{"formula": "non-crystalline Al2O3 with 7.2 surface OH groups per square nanometer", "case": "reaction EtSH → SEt* + H* (by S-H scission; EtSH = ethanethiol), simulation cell cross-section 1.11 nm²", "xc": "r2SCAN+rVV10", "remark": "one patch of a glass that a learned potential made; the slab has a lower form", "length of the new H-O bond in the product [Å]": 1.02, "length of the new S-Al bond in the product [Å]": 2.30}
{"formula": "the reaction SiH3OC(CF3)(CHC(CF3)(O))* → SiH2OC(CF3)(CHC(CF3)(O))* + H* on Ir(211)", "xc": "harmonic transition-state theory on r2SCAN+rVV10//rev-vdW-DF2", "remark": "the same calculation in rev-vdW-DF2 missed its lab check on barriers; a pose with a barely broken bond is lower; it probably has a faster way to split; the saddle is mainly another motion than the bond's breaking", "log10 of the backward rate constant in s⁻¹ (300 °C, per site at unit coverages)": -5.5}
{"formula": "bixbyite indium oxide", "sg": "Ia-3, No. 206", "case": "Ga atom occupying an In lattice site, indium site of S6 point symmetry, charge q = +2, scattering from mobile carriers omitted, [defect] = 1 × 10²⁶ m⁻³, temperature 300 K, relaxation-time approx.", "xc": "HSE06 (partly with r2SCAN force constants) + T-matrix and Boltzmann transport", "remark": "the same calculation in r2SCAN missed its lab check on dopants that give free carriers; the defect's scattering is probably a little low; rough, as an atom is too loosely held to be harmonic", "phonon frequency (below which 50% of the heat is carried) [THz]": 1.2, "phonon mean free path (below which 50% of the heat is carried) [nm]": 180}
{"formula": "TiCl4(ads) → TiCl3(ads) + Cl(ads) on TiSi2(111) (C54 phase, Si termination, Si precoverage 8.8 nm⁻²)", "case": "cell cross-section 1.36 nm^2", "xc": "RPBE//rev-vdW-DF2", "remark": "the reactant is unbound in this method, so this means little", "activation barrier from the adsorbed reactant [eV]": 0.60}
{"formula": "gaseous SnCl2(py)", "case": "name: dichloro(pyridine)tin", "xc": "binary-encounter-Bethe (BEB) theory on Hartree-Fock orbitals with an ωB97M-V threshold", "remark": "not checked against measurements", "total electron-impact ionization cross section at 10 eV [Å²]": 0.325, "total electron-impact ionization cross section at 12 eV [Å²]": 1.25, "total electron-impact ionization cross section at 15 eV [Å²]": 4.17, "total electron-impact ionization cross section at 20 eV [Å²]": 8.93, "total electron-impact ionization cross section at 30 eV [Å²]": 15.6, "total electron-impact ionization cross section at 50 eV [Å²]": 20.9}
{"formula": "hydrogen–zinc neutral-atom pair in isolation", "case": "lowest-energy state found, μ > 0 for Zn(δ+) polarity", "xc": "scalar-relativistic r2SCAN", "dipole moment (0.25 Å apart) [D]": -0.41, "dipole moment (0.3 Å apart) [D]": -0.43, "dipole moment (0.35 Å apart) [D]": -0.46, "dipole moment (0.4 Å apart) [D]": -0.49, "dipole moment (0.45 Å apart) [D]": -0.53, "dipole moment (0.5 Å apart) [D]": -0.58}
{"formula": "stack of MoSe2, WSe2 and WSe2 (bottom to top) in AbA BcB AbA stacking", "case": "site letters run upward, cations lowercase and anions uppercase, layers constrained to equal in-plane lattice constants", "xc": "r2SCAN+rVV10", "remark": "not checked against measurements", "share of the conduction band minimum on layer 2 from the bottom [%]": 0.00, "share of the conduction band minimum on layer 3 from the bottom [%]": 0.00}
{"formula": "N DB with two Si back bonds near the Si3N4/(001) Si interface", "case": "distance from interface 2 into the amorphous Si3N4: 0.6 Å", "xc": "HISS", "remark": "one site in one model; one charge is only metastable; the glass itself may hold the carrier; the same calculation in HSE06 missed its lab check", "transition level above valence band of Si (+1/-1) [eV]": -0.18}
{"formula": "N2H4 adsorbed on bare Ru(0001)", "case": "coverage 0.99 per nm², intact", "xc": "r2SCAN+rVV10", "net Bader charge on the adsorbate [e]": 0.18, "work function change on adsorption [eV]": -1.40}
{"formula": "gaseous SnEt⁻", "case": "triplet, anion of: ethyltin", "xc": "B2GP-PLYP-D3(BJ)//ωB97X-D3(BJ)", "remark": "the singlet is spin-contaminated, so the true gap is probably about twice this", "electronic energy of the singlet relative to the triplet [eV]": 0.21}
{"formula": "wurtzite AlN with Sc on 33.3% of the cation sites, with the dopants filling adjacent basal planes in turn", "case": "stress-free, Al32Sc16N48 cell", "xc": "r2SCAN+rVV10", "lattice constant a [Å]": 3.231, "lattice constant c [Å]": 5.140}
{"formula": "B incorporated on the Si sublattice where Si-terminated CoSi2(111) meets N-terminated WC-type TaN(0001) in a coincidence lattice", "case": "Γ = 1/0.86 atoms/nm², 7:12 interface supercell, twisted by 10.9°, TaN lattice strained -2.2% and -2.2%", "xc": "PBEsol", "remark": "not checked against measurements; an idealized interface, with no sites tried inside the TaN; a lower structure may exist; the clean interface may be only metastable; the solute relaxes over 1 Å off that site", "segregation energy from a substitutional site in bulk CoSi2 (negative if bound) (most stable site) [eV]": -1.06}